Simulation summary

Within TASK, a regular O atom (as a self-trapping site) near the interface of SiO2 on Si3N4 (distance to interface 1 = 2.5 Å, in a-SiO2, Si coordination number 2) (remark: one site in one model; shallow levels aren't counted) is found to have a stable charge across the gap of amorphous Si3N4 of 0.00 e.